Simulation summary

compound	case	method	remark	result
a free-standing (110) film of 2 cation layers cut from tetragonal (P42/nmc) HfO2	indexed on a 3.6 × 3.6 × 5.2 Å cell, in-plane lattice relaxed, with areas as cut, bare, held to its symmetry	r2SCAN on r2SCAN+rVV10 geometries	not checked against measurements	energy of the parent bulk crystal relative to the bulk monoclinic (P21/c) phase 147.5 meV per cation
a free-standing (111) film of 8 cation layers cut from polar orthorhombic (Pca21) ZrO2	polar axis c, with 4 × (O replaced by 2 F) on each face per 46 Å² cell	r2SCAN on r2SCAN+rVV10 geometries	not checked against measurements	energy of the parent bulk crystal relative to the bulk monoclinic (P21/c) phase 50.0 meV per cation; vacuum level (VL) offset of the +P face with respect to the −P face -1.89 eV
vacuum-separated Hf0.5Zr0.5O2 (111) slab containing 5 cation planes and constructed from the non-centrosymmetric orthorhombic structure (space group Pca2_1)	bare faces, alternately stacked Hf and Zr planes, polar direction parallel to c	one-shot HSE06 on r2SCAN+rVV10 orbitals and geometries	not checked against measurements	energy of the parent bulk crystal relative to the bulk monoclinic (P21/c) phase 66.1 meV per cation